r2SCAN-D4/SMD//B3LYP-D4 predicts that the aqueous reaction NH2OH + Ti(OH)3(OTi(OH)3) → Ti(OH)3(ONH2) + Ti(OH)4 (undissociated molecules at 1 mol/L in pure water, no explicit solvent) (remark: checked against only a few measurements) has a Gibbs energy of reaction at 25 °C of -19.4 kJ/mol.
PBE0-D3(BJ)/SMD//B3LYP-D4 gives the aqueous reaction HCl + Ga(OH)2(SbH2)(H2O) → GaCl(OH)2(H2O) + SbH3 (undissociated molecules at 1 mol/L in pure water, no explicit solvent) (remark: checked against only a few measurements) a Gibbs energy of reaction at 25 °C of -57.5 kJ/mol.
ωB97M-V/SMD//B3LYP-D4 gives the aqueous reaction H2O2 + GeCl2(OH)(OGeH3) → GeCl2(OH)(OOH) + GeH3(OH) (undissociated molecules at 1 mol/L in pure water, no explicit solvent) (remark: checked against only a few measurements) a Gibbs energy of reaction at 25 °C of 25.5 kJ/mol and an electronic energy of reaction of 30.6 kJ/mol.
DLPNO-CCSD(T)/CBS//B3LYP-D4 plus ωB97M-V/SMD solvation predicts that the reaction in water with HF and B(OH)2(OB(OH)2) as reactants and BF(OH)2 and B(OH)3 as products (1 M undissociated species in pure water, implicit solvent only) (remark: ωB97M-V favors borates' fluorination far too much, to judge by measurements; the continuum hydrates HF too weakly) has a Gibbs energy of reaction at 25 °C of -31.3 kJ/mol.
DLPNO-CCSD(T)/CBS//B3LYP-D4 plus ωB97M-V/SMD solvation predicts that the aqueous reaction H3PO4 + Ti(NH2)3(NHTi(NH2)3) → Ti(NH2)4 + Ti(NH2)3(OP(O)(OH)2) (1 M undissociated species in pure water, implicit solvent only) (remark: checked against only a few measurements) has a Gibbs energy of reaction at 25 °C of -83.1 kJ/mol.
ωB97M-V/C-PCM//B3LYP-D4 predicts that the reaction H3PO4 + SiH(SiH3)3 → P(O)(OH)2(OSiH(SiH3)2) + SiH4 in aqueous solution (1 M undissociated species in pure water, implicit solvent only) (remark: checked against only a few measurements) has a Gibbs energy of reaction at 25 °C of -60.2 kJ/mol.
DLPNO-CCSD(T)/CBS//B3LYP-D4 plus ωB97M-V/SMD solvation predicts that the reaction HF + In(OH)2(OInF2(H2O))(H2O) → InF3(H2O) + In(OH)3(H2O) in water (1 M undissociated species in pure water, implicit solvent only) (remark: checked against only a few measurements; the continuum hydrates HF too weakly) has a Gibbs energy of reaction at 25 °C of 10.3 kJ/mol.
r2SCAN-D4/SMD//B3LYP-D4 predicts that the reaction in water with H2O and SiF3(OS(O)2(OH)) as reactants and H2SO4 and SiF3(OH) as products (1 M undissociated species in pure water, implicit solvent only) (remark: checked against only a few measurements) has a Gibbs energy of reaction at 25 °C of -49.1 kJ/mol.
ωB97M-V/SMD//B3LYP-D4 predicts that the aqueous reaction H2O + Si(OH)3(OSi(OH)2(OSi(OH)3)) → Si(OH)4 + Si(OH)3(OSi(OH)3) (1 M undissociated species in pure water, implicit solvent only) (remark: checked against only a few measurements) has a Gibbs energy of reaction at 25 °C of 6.4 kJ/mol and an electronic energy of reaction of 36.1 kJ/mol.
r2SCAN-D4/SMD//B3LYP-D4 gives the reaction in water with HF and Si(OH)3(OAl(OH)2(H2O)) as reactants and SiF(OH)3 and Al(OH)3(H2O) as products (1 M undissociated species in pure water, implicit solvent only) (remark: checked against only a few measurements; the continuum hydrates HF too weakly) a Gibbs energy of reaction at 25 °C of -18.6 kJ/mol.
r2SCAN-D4/SMD//B3LYP-D4 predicts that the aqueous reaction H3PO4 + [Si(OH)3(OIn(OH)3)]⁻ → [P(O)(OH)2(OIn(OH)3)]⁻ + Si(OH)4 (1 M undissociated species in pure water, implicit solvent only) (remark: checked against only a few measurements) has a Gibbs energy of reaction at 25 °C of -46.8 kJ/mol.
PBE0-D3(BJ)/SMD//B3LYP-D4 predicts that the aqueous reaction HF + H14Si9 (SMILES [SiH2]1[SiH]2[SiH2][SiH]3[SiH2][SiH]1[SiH2][SiH]3[SiH2]2) → H15FSi9 (SMILES F[SiH]1[SiH2][SiH]2[SiH2][SiH2][SiH2][SiH]([SiH2]1)[SiH2]2) (1 M undissociated species in pure water, implicit solvent only) (remark: checked against only a few measurements; the continuum hydrates HF too weakly) has a Gibbs energy of reaction at 25 °C of -53.1 kJ/mol.
PBE0-D3(BJ)/SMD//B3LYP-D4 predicts that the aqueous reaction HOOCCOOH + Ga(OH)2(OGa(OH)2(H2O))(H2O) → Ga(OH)2(OC(O)(C(O)(OH)))(H2O) + Ga(OH)3(H2O) (1 M undissociated species in pure water, implicit solvent only) (remark: checked against only a few measurements) has a Gibbs energy of reaction at 25 °C of 15.8 kJ/mol.
ωB97M-V/C-PCM//B3LYP-D4 gives the aqueous reaction HF + H8F2O5Si5 (SMILES F[Si]1(F)O[SiH2]O[SiH2]O[SiH2]O[SiH2]O1) → SiF3(OSiH2OSiH2OSiH2OSiH2OH) (undissociated molecules at 1 mol/L in pure water, no explicit solvent) (remark: checked against only a few measurements) a Gibbs energy of reaction at 25 °C of 9.8 kJ/mol.
LC-ωPBE-D3(BJ)/SMD//B3LYP-D4 predicts that the process H2O + Si(OH)(OSiH3)(NHSiH3)2 → SiH3(NH2) + Si(OH)2(OSiH3)(NHSiH3) in the aqueous phase (1 M undissociated species in pure water, implicit solvent only) (remark: checked against only a few measurements) has a Gibbs energy of reaction at 25 °C of -29.6 kJ/mol.
PBE0-D3(BJ)/SMD//B3LYP-D4 predicts that the aqueous reaction HF + H8Si4 (SMILES [SiH2]1[SiH2][SiH2][SiH2]1) → SiH2F(SiH2SiH2SiH3) (undissociated molecules at 1 mol/L in pure water, no explicit solvent) (remark: checked against only a few measurements; the continuum hydrates HF too weakly) has a Gibbs energy of reaction at 25 °C of -109.4 kJ/mol.
ωB97M-V/SMD//B3LYP-D4 gives the process Si(OH)3(NHBH2) + H2O → BH2(NH2) + Si(OH)4 in the aqueous phase (1 M undissociated species in pure water, implicit solvent only) (remark: checked against only a few measurements) a Gibbs energy of reaction at 25 °C of -57.4 kJ/mol and an electronic energy of reaction of -45.7 kJ/mol.
r2SCAN-D4/SMD//B3LYP-D4 predicts that the process H2O + SiH2(OH)(OSiH3) → SiH2(OH)2 + SiH3(OH) in the aqueous phase (1 M undissociated species in pure water, implicit solvent only) (remark: checked against only a few measurements) has a Gibbs energy of reaction at 25 °C of 4.5 kJ/mol.
LC-ωPBE-D3(BJ)/SMD//B3LYP-D4 gives the reaction in water with HF and Si(OH)3(OSiF(OH)2) as reactants and SiF2(OH)2 and Si(OH)4 as products (1 M undissociated species in pure water, implicit solvent only) (remark: checked against only a few measurements; the continuum hydrates HF too weakly) a Gibbs energy of reaction at 25 °C of -23.7 kJ/mol.
ωB97M-V/SMD//B3LYP-D4 gives the solution-phase reaction SiF3(OB(OH)2) + H3PO4 = SiF3(OP(O)(OH)2) + B(OH)3 (as written, in water) (1 M undissociated species in pure water, implicit solvent only) (remark: checked against only a few measurements) a Gibbs energy of reaction at 25 °C of 9.8 kJ/mol and an electronic energy of reaction of 9.3 kJ/mol.
ωB97M-V/C-PCM//B3LYP-D4 predicts that the reaction H3PO4 + Ge(OH)3(OGeH3) → P(O)(OH)2(OGe(OH)3) + GeH3(OH) in aqueous solution (1 M undissociated species in pure water, implicit solvent only) (remark: checked against only a few measurements) has a Gibbs energy of reaction at 25 °C of 8.1 kJ/mol.
ωB97M-V/SMD//B3LYP-D4 predicts that the process SiHF3 + H2O2 → H2O + SiF3(OH) in the aqueous phase (1 M undissociated species in pure water, implicit solvent only) (remark: checked against only a few measurements) has a Gibbs energy of reaction at 25 °C of -442.5 kJ/mol and an electronic energy of reaction of -458.6 kJ/mol.
DLPNO-CCSD(T)/CBS//B3LYP-D4 plus ωB97M-V/SMD solvation predicts that the aqueous reaction H2SO4 + Sn(OH)2(CH3)(OSn(OH)2(CH3)) → Sn(OH)3(CH3) + Sn(OH)2(CH3)(OS(O)2(OH)) (1 M undissociated species in pure water, implicit solvent only) (remark: checked against only a few measurements) has a Gibbs energy of reaction at 25 °C of -35.8 kJ/mol.
r2SCAN-D4/SMD//B3LYP-D4 predicts that the aqueous reaction HOOCCOOH + Sn(OH)2(CH3)(OSn(OH)2(CH3)) → Sn(OH)3(CH3) + Sn(OH)2(CH3)(OC(O)(C(O)(OH))) (1 M undissociated species in pure water, implicit solvent only) (remark: checked against only a few measurements) has a Gibbs energy of reaction at 25 °C of -23.7 kJ/mol.